First-principles data

Formula  Space group  Theory  Remark  Enthalpy of formation [eV atom⁻¹]  measured
Pt2RhSi  C2/m  r2SCAN  -  -0.56  -
RbCsCaH4  I4mm  r2SCAN  -  -0.44  -
strontium hexafluorozirconate (SrZrF6)  P312  rev-vdW-DF2  -  -3.86  -
PbGe4SeTe4  I4/mmm  SCAN  doubtful: it includes the strain energy of another functional's geometry  -0.13  -
Ag2SrSe2  P-3m1  PBEsol  -  -0.86  -
Ga6InP5As2  R3m  LDA  doubtful: it includes the strain energy of another functional's geometry  -0.32  -
MoNbB2  Amm2  RPA@r2SCAN  -  -0.68  -
Mn2TiO6  P-31m  HSE06  not the ground state  -2.11  -
SbScF6  R-3  optB88-vdW  doubtful: it includes the strain energy of another functional's geometry  -3.26  -
La4PAsSb2  P2/m  r2SCAN  -  -1.66  -
CsKS  R-3m  MACE-MPA-0 (machine-learned potential)  -  -1.03  -
InMn2Ge  P4/mmm  rev-vdW-DF2  -  0.15  -
W4Nb2Ta2BC3  Cm  PET-OMat-S (machine-learned potential)  -  -0.34  -
Sr2AlBiO6  I4/m  PBEsol  -  -2.37  -
CdPb5S6  C2/m  PET-OMAD-S (machine-learned potential)  -  -0.54  -
AuPt3Mg4Sb4  P-43m  LDA  -  -0.68  -
VReB2  Amm2  PET-OMat-S (machine-learned potential)  -  -0.56  -
NaLi2N9  C2/m  PBEsol  doubtful: two programs disagree under PBEsol  -0.18  -
PbFCl-type LaSeF  P4/nmm  mBEEF  -  -3.23  -
ordered Zn0.5Hg0.5S  Pmn2_1  HSE06  -  -0.55  -
NiIrWV  Pmmm  LDA  -  -0.27  -
In2Pd  P4/nmm  r2SCAN  -  -0.31  -
Cs2SnI3Br  I4mm  r2SCAN  -  -1.44  -
AgInTeSe  P1  BEEF-vdW  -  -0.24  -
MgSc2Cd  P4/mmm  LAK  -  -0.16  -
Ga5N3O3  Pmm2  LDA  -  -1.37  -
Hg3LiPd2Y6  I4mm  GAM  -  -0.29  -
Ni2VIn3Se6  P-62m  HSE06  -  -0.22  -
ZrSnSe4  P2/m  HSE06+D3(BJ)  -  -0.93  -
Cd2Na3Cl7  I4/mmm  r2SCAN+D3(BJ)  -  -1.63  -
Ni5Ge  Cmmm  rev-vdW-DF2  doubtful: it includes the strain energy of another functional's geometry  -0.17  -
antiferroelectric potassium cyanide  -  PBEsol  -  -0.23  KCN (Fm-3m): formation enthalpy = -113 kJ/mol (298 K)